Calculations on the S–Ti complex (SO–TiHf) in monoclinic HfO2 [P2_1/c] (minimum-energy configuration at every charge state) with r2SCAN (remark: not checked against measurements) yield a lowest principal elastic dipole moment at charge 0 (positive sign: defect expands the lattice) of 5.7 eV, a P2 (q = 0), elastic dipole tensor eigenvalue with P1 ≤ P2 ≤ P3 (positive for expansion) of 16.8 eV and a largest principal value of the elastic dipole tensor in charge state 0 (positive for lattice expansion) of 19.9 eV.

With HSE06 ΔSCF on r2SCAN+rVV10 geometries, we obtain for a Si atom (in C6H18SbSi2Zn; bonded to 3 C and Sb; one of 2 alike) of the adsorbed product of the step O-ZnCl* + Sb(SiMe3)3 → O-Zn(Sb(SiMe3)2)* + SiMe3Cl (earlier: ZnCl2 binds at O-H and loses Cl as HCl) on (101)-oriented α-cristobalite SiO2 with a single-silanol surface concentration of 4.9 × 10¹⁴ cm⁻² (surface concentration Γ = 0.61 nm⁻²) (remark: its lab check passed, but had no case like this; the product may have lower forms; less sure, as electrons probably drifted into a level that the hole pulls down) a BE(Si 2p3/2) relative to E_vac of the surface prior to adsorption (single-line experimental calibration) of 105.46 eV and a Si 2p3/2 core-level shift with respect to the substrate line of -3.23 eV.

With rev-vdW-DF2, we obtain for the band of the symmetric C-H stretch of CH3 bonded to Si (3 modes per cell) at the reacting site after the step O-H* + SiMe3(NMe2) → O-SiMe3* + HNMe2 on Si(111) slab bearing a single chemisorbed OH on every top-layer atom (A_cell = 1.2 nm²) (remark: not checked against measurements; an idealized termination; the product may have lower forms) an infrared intensity per cell for polarization perpendicular to the surface of 10 km/mol.

With rev-vdW-DF2, we obtain for an ordered monolayer of the thiol C18H38S (R-SH → RS* + ½ H2, R = octadecyl) on bare (0001)-oriented ruthenium surface (3.97 × 10¹⁴ molecules/cm², 1 per cell) (remark: not checked against measurements) an energy change per molecule on reaction of the gas with the uncoated surface (negative if energy is released) of -3.64 eV, a reaction energy per unit area relative to the uncoated surface and gas-phase molecules (negative = favorable) of -14.5 eV/nm² and a work function of the unfunctionalized surface of 5.39 eV.